First-principles data

amorphous HfO2 bearing 6.7 fluorine atoms per square nanometer, surface Hf atom (bonded to 5 O and F, and to N of the adsorbate; 3.4 Å below the adsorbate-free surface's top heavy atom) beside intact adsorbed NF3, adsorbed at a surface density of 0.84 × 10¹⁴ per cm² by r²SCAN+rVV10 (remark: one small patch, and a learned potential made the glass; the surface is metastable, as it has a lower form; at best metastable, as a reacted form is lower) => shortest bond length Hf-O 1.95 Å, longest bond length Hf-O 2.46 Å, bond length Hf-F 2.08 Å, bond length Hf-N (to the adsorbate) 2.68 Å